[RPBE on rescaled r²SCAN geometries] Cu2Al3 (P-3m1, trigonal), free-standing 0.99 nm diameter [10-10] nanowire, 38 atoms per repeat, as Al22Cu16, 300 K, current along the wire (remark: not checked against measurements; run without spin, though it may be magnetic): conductance in the ballistic limit = 5.74 G₀, Sharvin conductance per unit area = 0.551 ×10¹⁵ S/m², ballistic conductance per unit area relative to bulk = 0.890, ratio of electrical conductivity to that of the bulk for a common constant relaxation time = 0.286